{"formula": "ZnP2", "sg": "R3m", "case": "-0.5% biaxial strain in the (11-20) plane", "xc": "PBEsol", "N(E) within ~0.2 eV of E_F [states/eV per atom]": 0.307, "Fermi velocity averaged over the Fermi surface [10⁵ m/s]": 9.849, "strain energy [meV/atom]": 0.430, "⟨σ_∥⟩ (tension positive) [GPa]": -0.820}
{"formula": "hexagonal scandium aluminate", "sg": "P63/mmc", "xc": "GW (G₀W₀@PBEsol)", "calculated E_gap [eV]": 5.0}
{"formula": "trigonal CsTlSnF6", "sg": "P312", "xc": "TASK", "remark": "doubtful", "m_e* [m0]": 3.32}
{"formula": "rhombohedral InGa4Al2P7", "sg": "R3m", "xc": "SevenNet-0 (machine-learned potential)", "remark": "without LO-TO splitting", "top zone-centre optical mode [cm-1]": 384}
{"formula": "tetragonal Pd2CuSn", "sg": "P4/mmm", "xc": "r2SCAN", "volume per atom [Å3/atom]": 15}
{"formula": "ZrFeCo4", "sg": "F-43m", "xc": "r2SCAN", "volume per atom [Å3/atom]": 13}
{"formula": "Au2B", "sg": "Pnnm", "case": "at 4 GPa", "xc": "r2SCAN", "volume per atom [Å3/atom]": 15}
{"formula": "tetragonal Au2ZnSnS4", "sg": "P-42c", "xc": "mBEEF", "remark": "doubtful: it includes the strain energy of another functional's geometry", "ΔE_f [eV/atom]": -0.3}
{"formula": "SnPtS2Se2", "sg": "Pm", "xc": "HSE12s", "calculated E_g (direct) [eV]": 1.110}
{"formula": "orthorhombic SrTaNO2", "sg": "Pmc21", "case": "uniaxial [010] strain of -1%", "xc": "r2SCAN", "median optical transition energy [eV]": 6.454, "strain energy [meV/atom]": 1.136, "axial stress under uniaxial loading (tensile positive) [GPa]": -2.534}
{"formula": "chromium gallium carbide MAX phase", "case": "(0001) in-plane biaxial strain of -1%", "xc": "LDA", "N(E) within ~0.2 eV of E_F [states/eV per atom]": 0.807}
{"formula": "rhombohedral In3GaNAs3", "sg": "R3m", "xc": "LDA", "N(E) within ~0.2 eV of E_F [states/eV per atom]": 0.130}
{"formula": "rhombohedral MoCo3Si4", "sg": "R3", "case": "(0001) in-plane biaxial strain of -0.5%", "xc": "PET-OMat-S (machine-learned potential)", "volume per atom [Å3/atom]": 12}
{"formula": "orthorhombic TaCu2", "sg": "Fmmm", "xc": "PBEsol", "remark": "doubtful: it relaxed to a cell whose proportions differ from the given one's by over 8%", "ΔE_f [eV/atom]": 0.1}
{"formula": "NbMo3Se6Te2", "sg": "P3m1", "case": "at 4 GPa", "xc": "r2SCAN+D3(BJ)", "N(E) within ~0.4 eV of E_F [states/eV per atom]": 0.275}
{"formula": "Sn3GeS4", "sg": "R3m", "xc": "PBEsol", "B_0 [GPa]": 47}